First-principles data

Formula  Space group  Case  Method  Remark  Lowest optical phonon at the zone centre (negative if imaginary) [cm⁻¹]
WMoS₃Te  P3m1, no. 156  +3% biaxial strain in the (0001) plane, other dimensions held  PBE+D3(BJ)  -  29.56
Be2LuN2Cl  P-6m2  -  PET-OMAD-S+D3(BJ) (machine-learned potential)  -  -69.52
YMnAl  P4/nmm  -  PET-OMat-S (machine-learned potential)  -  98.41
SnSi9  Imm2  -  PET-OMAD-S (machine-learned potential)  -  65.34
Al4AsPSb2  Pm  at 1.5 GPa  PBE  -  57.74
anatase titanium(IV) oxide  -  -2.25% uniaxial strain along [001], other dimensions held  PET-OMat-S (machine-learned potential)  -  111.9
Ga₂PC₂  I4/mmm, no. 139  -  MACE-MPA-0 (machine-learned potential)  doubtful: it relaxed to a cell whose proportions differ from the given one's by over 8%  -206.2
CrZrN₂  P4/mmm, no. 123  -  PBE  -  162.5
rock salt titanium(III) nitride  Fm3̄m, no. 225  -2% uniaxial strain along [001]  GFN1-xTB (tight binding)  -  271.8
beta-TaNO  P21/c  -1.2% uniaxial strain along [001]  PBE  -  125.6
TiAlN₂  P4̄m2, no. 115  -  SevenNet-l3i5 (machine-learned potential)  -  249.0
Ga₂TeSe  R3m, no. 160  -1.5% biaxial strain in the (0001) plane  LDA  -  50.37